Calculated properties

one additional He atom incorporated in an amorphous WSi2 matrix, mean over cells, most stable site half filled in equilibrium with ideal He gas | r2SCAN meta-GGA (remark: not checked against measurements; a most stable site has a host atom moved to another place, and a lower one may have been missed; a learned potential made the glass) | log₁₀(p/bar) of the gas at 25 °C: 26.9 | log₁₀(p/bar) of the gas at 100 °C: 22.7 | log₁₀(p/bar) of the gas at 400 °C: 15.3
one additional H atom incorporated in an amorphous TaC matrix, mean over cells, most stable site half filled in equilibrium with ideal H2 gas | PBEsol on rescaled r²SCAN geometries (remark: not checked against measurements; the glass itself settled at a site, which makes this unsure; a learned potential made the glass) | log₁₀(p/bar) of the gas at 25 °C: -10.4 | log₁₀(p/bar) of the gas at 100 °C: -7.0 | log₁₀(p/bar) of the gas at 400 °C: -0.8